Simulation summary

[r²SCAN+rVV10] K2S2 (dipotassium disulfide) (P-62m, No. 189): rms vibrational amplitude of potassium along a single axis at T = 298 K = 0.147 Å, rms vibrational amplitude of sulfur along a single axis at T = 298 K = 0.142 Å
[r²SCAN] IrMn2S4 (P4122, No. 91): rms vibrational amplitude of manganese along a single axis at T = 298 K = 0.092 Å, rms vibrational amplitude of iridium along a single axis at T = 298 K = 0.069 Å, rms vibrational amplitude of sulfur along a single axis at T = 298 K = 0.085 Å
[r²SCAN] CoLi2GeS4 (Pc, No. 7): rms vibrational amplitude of lithium along a single axis at T = 298 K = 0.144 Å, rms vibrational amplitude of cobalt along a single axis at T = 298 K = 0.104 Å, rms vibrational amplitude of germanium along a single axis at T = 298 K = 0.096 Å, rms vibrational amplitude of sulfur along a single axis at T = 298 K = 0.109 Å
[r²SCAN+U] AlFeLa2O6 (R-3, No. 148): rms vibrational amplitude of lanthanum along a single axis at T = 298 K = 0.071 Å, rms vibrational amplitude of iron along a single axis at T = 298 K = 0.060 Å, rms vibrational amplitude of aluminum along a single axis at T = 298 K = 0.059 Å, rms vibrational amplitude of oxygen along a single axis at T = 298 K = 0.087 Å
[r²SCAN+rVV10] Sr2MgP2 (Cmc21): rms vibrational amplitude of strontium along a single axis at T = 298 K = 0.100 Å, rms vibrational amplitude of magnesium along a single axis at T = 298 K = 0.098 Å, rms vibrational amplitude of phosphorus along a single axis at T = 298 K = 0.093 Å
[r²SCAN] LaCO (C2/m): rms vibrational amplitude of lanthanum along a single axis at T = 298 K = 0.076 Å, rms vibrational amplitude of carbon along a single axis at T = 298 K = 0.112 Å, rms vibrational amplitude of oxygen along a single axis at T = 298 K = 0.091 Å
[r²SCAN] AlBiBa2O6 (Fm-3m, No. 225): rms vibrational amplitude of barium along a single axis at T = 298 K = 0.068 Å, rms vibrational amplitude of bismuth along a single axis at T = 298 K = 0.049 Å, rms vibrational amplitude of aluminum along a single axis at T = 298 K = 0.065 Å, rms vibrational amplitude of oxygen along a single axis at T = 298 K = 0.084 Å
[r²SCAN] LiCa4B3N6 (Im-3m): rms vibrational amplitude of lithium along a single axis at T = 298 K = 0.118 Å, rms vibrational amplitude of calcium along a single axis at T = 298 K = 0.085 Å, rms vibrational amplitude of boron along a single axis at T = 298 K = 0.081 Å, rms vibrational amplitude of nitrogen along a single axis at T = 298 K = 0.093 Å
[r²SCAN] Ni2Fe5 (I4/mmm, No. 139): rms vibrational amplitude of iron along a single axis at T = 298 K = 0.072 Å, rms vibrational amplitude of nickel along a single axis at T = 298 K = 0.090 Å
[r²SCAN] TlAsF6 (R-3): rms vibrational amplitude of thallium along a single axis at T = 298 K = 0.183 Å, rms vibrational amplitude of arsenic along a single axis at T = 298 K = 0.144 Å, rms vibrational amplitude of fluorine along a single axis at T = 298 K = 0.193 Å
[r²SCAN] marcasite LiO2 (Pnnm): rms vibrational amplitude of lithium along a single axis at T = 298 K = 0.120 Å, rms vibrational amplitude of oxygen along a single axis at T = 298 K = 0.104 Å
[r²SCAN+U] ScNi2BiO6 (R3, No. 146): rms vibrational amplitude of bismuth along a single axis at T = 298 K = 0.057 Å, rms vibrational amplitude of nickel along a single axis at T = 298 K = 0.066 Å, rms vibrational amplitude of scandium along a single axis at T = 298 K = 0.066 Å, rms vibrational amplitude of oxygen along a single axis at T = 298 K = 0.074 Å
[r²SCAN] PdCaSeO6 (P312, No. 149): rms vibrational amplitude of calcium along a single axis at T = 298 K = 0.080 Å, rms vibrational amplitude of palladium along a single axis at T = 298 K = 0.059 Å, rms vibrational amplitude of selenium along a single axis at T = 298 K = 0.060 Å, rms vibrational amplitude of oxygen along a single axis at T = 298 K = 0.081 Å
[r²SCAN+rVV10] BaCaMnTe3 (Pnma): rms vibrational amplitude of barium along a single axis at T = 298 K = 0.120 Å, rms vibrational amplitude of calcium along a single axis at T = 298 K = 0.139 Å, rms vibrational amplitude of manganese along a single axis at T = 298 K = 0.120 Å, rms vibrational amplitude of tellurium along a single axis at T = 298 K = 0.121 Å
[r²SCAN] colquiriite-type GaCaLiF6: rms vibrational amplitude of lithium along a single axis at T = 298 K = 0.122 Å, rms vibrational amplitude of calcium along a single axis at T = 298 K = 0.090 Å, rms vibrational amplitude of gallium along a single axis at T = 298 K = 0.083 Å, rms vibrational amplitude of fluorine along a single axis at T = 298 K = 0.112 Å
[r²SCAN+U] V2Si2O7 (Fd-3m, No. 227): rms vibrational amplitude of vanadium along a single axis at T = 298 K = 0.078 Å, rms vibrational amplitude of silicon along a single axis at T = 298 K = 0.047 Å, rms vibrational amplitude of oxygen along a single axis at T = 298 K = 0.060 Å
[r²SCAN] CuLaO2 (P63/mmc, No. 194): rms vibrational amplitude of lanthanum along a single axis at T = 298 K = 0.092 Å, rms vibrational amplitude of copper along a single axis at T = 298 K = 0.114 Å, rms vibrational amplitude of oxygen along a single axis at T = 298 K = 0.099 Å
[r²SCAN] Ca5V3O12F (P-1): rms vibrational amplitude of calcium along a single axis at T = 298 K = 0.095 Å, rms vibrational amplitude of vanadium along a single axis at T = 298 K = 0.077 Å, rms vibrational amplitude of oxygen along a single axis at T = 298 K = 0.113 Å, rms vibrational amplitude of fluorine along a single axis at T = 298 K = 0.128 Å
[r²SCAN+rVV10] ZnSr2SbP (Cmc21, No. 36): rms vibrational amplitude of strontium along a single axis at T = 298 K = 0.106 Å, rms vibrational amplitude of zinc along a single axis at T = 298 K = 0.114 Å, rms vibrational amplitude of antimony along a single axis at T = 298 K = 0.097 Å, rms vibrational amplitude of phosphorus along a single axis at T = 298 K = 0.096 Å
[r²SCAN] CdRbPO4 (P21/m, No. 11): rms vibrational amplitude of rubidium along a single axis at T = 298 K = 0.138 Å, rms vibrational amplitude of cadmium along a single axis at T = 298 K = 0.112 Å, rms vibrational amplitude of phosphorus along a single axis at T = 298 K = 0.101 Å, rms vibrational amplitude of oxygen along a single axis at T = 298 K = 0.127 Å
[r²SCAN] EuMoO4 (I41/a): rms vibrational amplitude of europium along a single axis at T = 298 K = 0.080 Å, rms vibrational amplitude of molybdenum along a single axis at T = 298 K = 0.076 Å, rms vibrational amplitude of oxygen along a single axis at T = 298 K = 0.100 Å
[r²SCAN] Si (elemental silicon) (C2/m, No. 12): rms vibrational amplitude of silicon along a single axis at T = 298 K = 0.082 Å
[r²SCAN] RuLaBa2O6 (R-3, No. 148): rms vibrational amplitude of barium along a single axis at T = 298 K = 0.099 Å, rms vibrational amplitude of lanthanum along a single axis at T = 298 K = 0.070 Å, rms vibrational amplitude of ruthenium along a single axis at T = 298 K = 0.058 Å, rms vibrational amplitude of oxygen along a single axis at T = 298 K = 0.114 Å
[r²SCAN+rVV10] Hf3CrSe8 (R-3m, No. 166): rms vibrational amplitude of chromium along a single axis at T = 298 K = 0.104 Å, rms vibrational amplitude of hafnium along a single axis at T = 298 K = 0.108 Å, rms vibrational amplitude of selenium along a single axis at T = 298 K = 0.105 Å
[r²SCAN] Rh3Te4 (C2/m, No. 12): rms vibrational amplitude of rhodium along a single axis at T = 298 K = 0.089 Å, rms vibrational amplitude of tellurium along a single axis at T = 298 K = 0.084 Å
[r²SCAN] La3SbN2 (Pmmn, No. 59): rms vibrational amplitude of lanthanum along a single axis at T = 298 K = 0.096 Å, rms vibrational amplitude of antimony along a single axis at T = 298 K = 0.103 Å, rms vibrational amplitude of nitrogen along a single axis at T = 298 K = 0.097 Å
[r²SCAN+rVV10] Ba3BiO (Pm-3m): rms vibrational amplitude of barium along a single axis at T = 298 K = 0.119 Å, rms vibrational amplitude of bismuth along a single axis at T = 298 K = 0.110 Å, rms vibrational amplitude of oxygen along a single axis at T = 298 K = 0.108 Å
[r²SCAN+U] K2NaCoN6O12 (Fm-3, No. 202): rms vibrational amplitude of potassium along a single axis at T = 298 K = 0.147 Å, rms vibrational amplitude of sodium along a single axis at T = 298 K = 0.165 Å, rms vibrational amplitude of cobalt along a single axis at T = 298 K = 0.093 Å, rms vibrational amplitude of nitrogen along a single axis at T = 298 K = 0.109 Å, rms vibrational amplitude of oxygen along a single axis at T = 298 K = 0.142 Å
[r²SCAN] Ca3ZnON2 (P4/mmm): rms vibrational amplitude of calcium along a single axis at T = 298 K = 0.077 Å, rms vibrational amplitude of zinc along a single axis at T = 298 K = 0.084 Å, rms vibrational amplitude of oxygen along a single axis at T = 298 K = 0.087 Å, rms vibrational amplitude of nitrogen along a single axis at T = 298 K = 0.082 Å
[r²SCAN+U] BaNi2P2O8 (R-3, No. 148): rms vibrational amplitude of barium along a single axis at T = 298 K = 0.096 Å, rms vibrational amplitude of nickel along a single axis at T = 298 K = 0.071 Å, rms vibrational amplitude of phosphorus along a single axis at T = 298 K = 0.065 Å, rms vibrational amplitude of oxygen along a single axis at T = 298 K = 0.084 Å
[r²SCAN+rVV10] SnZnMgSe4 (I-4, No. 82): rms vibrational amplitude of magnesium along a single axis at T = 298 K = 0.124 Å, rms vibrational amplitude of zinc along a single axis at T = 298 K = 0.127 Å, rms vibrational amplitude of tin along a single axis at T = 298 K = 0.105 Å, rms vibrational amplitude of selenium along a single axis at T = 298 K = 0.115 Å
[r²SCAN] Zr2O9As2 (Cmce, No. 64): rms vibrational amplitude of zirconium along a single axis at T = 298 K = 0.063 Å, rms vibrational amplitude of arsenic along a single axis at T = 298 K = 0.062 Å, rms vibrational amplitude of oxygen along a single axis at T = 298 K = 0.106 Å